In2Ga3Al3N8 (Pm), +3.38% shear strain between [001] and [010] by GGA-PBE (remark: doubtful: the differences between the cells may be largely numerical noise or rounding) => hole effective mass (harmonic mean over directions) 0.582 m₀
rhombohedral ordered OsGe$_{0.25}$Si$_{0.75}$ (R3, #146), (11$\bar{2}$0) biaxial strain, ε$_{∥}$ = +3%, ε$_{⊥}$ = 0 by GGA-PBE (remark: doubtful) => hole effective mass (harmonic mean over directions) 0.722 m₀
WMoTe4 (P-6m2) by LDA (remark: doubtful) => hole effective mass (harmonic mean over directions) 0.551 m₀
monoclinic ordered GeS$_{0.5}$Se$_{1.5}$ (C2, #5), biaxial ε$_{∥}$ = +2.4%, (001) plane by r²SCAN (remark: doubtful) => hole effective mass (harmonic mean over directions) 1.295 m₀
orthorhombic SrCO$_{3}$ (Pnma, #62) by SCAN => hole effective mass (harmonic mean over directions) 2.597 m₀
tetragonal Mg$_{2}$BaPAs (P4mm, #99) by GGA-PBEsol => hole effective mass (harmonic mean over directions) 0.495 m₀
TiSiO4 (R3m) by PBE+U => hole effective mass (harmonic mean over directions) 1.594 m₀, E − E(F$\bar{4}$3m ordering) 14.63 meV per atom
Ba2YPaO6 (Fm-3m), at 10 GPa by r²SCAN (remark: doubtful) => hole effective mass (harmonic mean over directions) 0.947 m₀
In$_{2}$BaTe$_{4}$, free-standing 2D crystal, lattice parameters set to BaBi$_{2}$Te$_{4}$ values by LDA => hole effective mass (harmonic mean over directions) 0.332 m₀
cubic K$_{2}$SiF$_{6}$ (Fm$\bar{3}$m, #225) by SCAN (remark: doubtful) => hole effective mass (harmonic mean over directions) 5.296 m₀
rhombohedral NbNaO$_{3}$ (R3m, #160), sheared by +2.25% between the [1$\bar{1}$00] and [11$\bar{2}$0] axes by GGA-PBEsol (remark: doubtful) => hole effective mass (harmonic mean over directions) 1.613 m₀
cubic SnCs$_{2}$Cl$_{6}$ (Fm$\bar{3}$m, #225), at 1 GPa by GGA-PBEsol (remark: doubtful) => hole effective mass (harmonic mean over directions) 1.430 m₀
orthorhombic ordered Hf$_{0.25}$Zr$_{0.75}$O$_{2}$ (Amm2, #38) by LAK (remark: doubtful) => hole effective mass (harmonic mean over directions) 1.576 m₀
SnSi2N4 (Imma) by GFN1-xTB (tight binding) => hole effective mass (harmonic mean over directions) 0.807 m₀, modulus of rigidity (Hill average) 159.5 GPa, Hill-averaged Young's modulus 383.7 GPa, Poisson's ratio (Hill) 0.203, estimated Vickers hardness (empirical correlation) 24.09 GPa
Ca2TiSnO6 (P4/mmm), at 12 GPa by GGA-PBE => hole effective mass (harmonic mean over directions) 1.079 m₀
trigonal ZnPbSSe (P3m1, #156), at 4 GPa by WC => hole effective mass (harmonic mean over directions) 0.602 m₀
β-Si$_{3}$N$_{4}$ (P6$_{3}$/m, #176), biaxial ε$_{∥}$ = +2%, (10$\bar{1}$0) plane by GFN1-xTB (tight binding) => hole effective mass (harmonic mean over directions) 1.691 m₀, ΔE vs. the undeformed cell 9.517 meV per atom, mean biaxial stress (tension positive) 6.609 GPa
hexagonal ordered In$_{0.5}$Ga$_{0.5}$Se (P6$_{3}$mc, #186) by LDA (remark: doubtful: the gap is so narrow that the bands may be inverted) => hole effective mass (harmonic mean over directions) 0.086 m₀
BaSrTi2O6 (I4mm), +2.4% biaxial strain in the (001) plane by GGA-PBEsol (remark: doubtful) => hole effective mass (harmonic mean over directions) 1.159 m₀
orthorhombic PbSnO$_{3}$ (Amm2, #38), biaxial ε$_{∥}$ = -3.6%, (001) plane by AM05 => hole effective mass (harmonic mean over directions) 0.787 m₀, ΔE vs. the undeformed cell 31.20 meV per atom, mean biaxial stress (tension positive) -10.29 GPa
triclinic Cd$_{3}$Br$_{4}$Cl$_{2}$ (P$\bar{1}$, #2), biaxial ε$_{∥}$ = -2.4%, (100) plane by r²SCAN (remark: doubtful) => hole effective mass (harmonic mean over directions) 1.180 m₀
TiO2 (P42/nmc) by GGA-PBE (remark: doubtful) => hole effective mass (harmonic mean over directions) 1.167 m₀; vs measured: TiO2 (anatase, I41/amd): hole mass = 0.8 m_e
cubic PbVCs$_{2}$Br$_{6}$ (Fm$\bar{3}$m, #225) by revPBE => hole effective mass (harmonic mean over directions) 4.870 m₀, highest spin moment of any atom 2.908 Bohr magnetons
tetragonal ZnCd$_{2}$Se$_{3}$ (I$\bar{4}$m2, #119), biaxial ε$_{∥}$ = +2%, (001) plane by r²SCAN => hole effective mass (harmonic mean over directions) 0.251 m₀, ΔE vs. the undeformed cell 3.254 meV per atom, mean biaxial stress (tension positive) 0.983 GPa
trigonal ordered Zn$_{0.5}$Cd$_{0.5}$Te (P3m1, #156), [11$\bar{2}$0] axis strained by -2.25%, remaining dimensions unchanged by optB88-vdW => hole effective mass (harmonic mean over directions) 0.206 m₀
SiO2 (Pna21) by GGA-PBEsol => hole effective mass (harmonic mean over directions) 2.801 m₀
orthorhombic ordered Hf$_{0.5}$Zr$_{0.5}$O$_{2}$ (Pmmn, #59) by LDA (remark: doubtful) => hole effective mass (harmonic mean over directions) 1.158 m₀
Ta2O5 (Cmmm), +1.5% uniaxial strain along [100] by r²SCAN => hole effective mass (harmonic mean over directions) 2.214 m₀
monoclinic SnMgO$_{3}$ (C2/m, #12) by GGA-PBE => hole effective mass (harmonic mean over directions) 3.146 m₀
51R-SiC, (0001) biaxial strain, ε$_{∥}$ = +1.5%, ε$_{⊥}$ = 0 by GGA-PBEsol => hole effective mass (harmonic mean over directions) 0.521 m₀, ΔE vs. the undeformed cell 8.461 meV per atom, mean biaxial stress (tension positive) 8.534 GPa; vs measured: unstrained SiC (4H, P63mc): hole mass = 1 m_e (300 K)
monoclinic SnHfSi$_{2}$O$_{8}$ (P2, #3) by GGA-PBEsol (remark: doubtful) => hole effective mass (harmonic mean over directions) 2.468 m₀
tetragonal Al$_{2}$YLuO$_{6}$ (P4/mmm, #123), at 1.5 GPa by LAK => hole effective mass (harmonic mean over directions) 0.769 m₀